[HSE06+SOC] Ga0.375In0.625As–In0.4375Al0.5Ga0.0625As0.75Sb0.25 heterointerface (substrate: InP(001)): conduction band step from the first layer to the second layer = 0.694 eV, valence band step from the second layer to the first layer = -0.0580 eV, calculated energy gap of the first layer = 0.536 eV, calculated energy gap of the second layer = 1.17 eV
[r²SCAN+rVV10] P63/mmc Ru (0001) on P21/c MoO2 (010): interfacial work of separation = 2.69 J/m2, minimum atom–atom distance between film and substrate = 2.03 Å, contact potential difference Φ(film) − Φ(substrate) = -1.14 eV
[HSE06+SOC] Ge–GaSb0.25As0.75 heterointerface (substrate: GaAs(110)): valence band step from the second layer to the first layer = 0.195 eV, calculated energy gap of the first layer = 0.711 eV, calculated energy gap of the second layer = 0.959 eV
[r2SCAN] Ta3WNiSi (Cmm2), partner: Cu(111): work of adhesion at the interface with Cu(111) calculated with the r2SCAN functional = 4.18 J/m2, wetting ratio Wad/2γ with Cu(111) (r²SCAN) = 1.33